First-principles data

Cs2AgCl7 in No. 139
functional: PBEsol
stiffness matrix element C33: 36.84 GPa
stiffness matrix element C44: 3.74 GPa
Poisson's ratio from the Hill-averaged bulk and shear moduli: 0.315

Rb2PdF3I in No. 38
functional: PBEsol
remark: doubtful
m_h* (harmonic average over directions): 0.926 m_e

ordered Sn0.4Si0.4Ge0.2 in No. 160, -0.8% uniaxial deformation along [0001]
functional: PET-OMat-S (machine-learned potential)
remark: without LO-TO splitting
highest Γ-point phonon frequency: 380 cm^-1

NiWF6 in No. 148
functional: HSE06
calculated density: 5.419 g/cm3
⟨d_NN⟩: 1.970 Å
cell parameter a: 5.196 Å
lattice parameter c: 14.02 Å
⟨d_NN⟩ (W site, 6-fold coordination): 1.964 Å

GeCu2O4 in No. 15, +2.4% uniaxial deformation along [100]
functional: r2SCAN
computed E_g^dir: 1.444 eV

Be3ZnTe4 in No. 215
functional: PBEsol
static k value: 9.4

Mg3TiIr4 in No. 123
functional: PBEsol
computed band gap: 0.00 eV

K3ClBr2 in No. 164, external pressure of 0.5 GPa
functional: r2SCAN+D4
remark: without LO-TO splitting
highest Γ-point phonon frequency: 177 cm^-1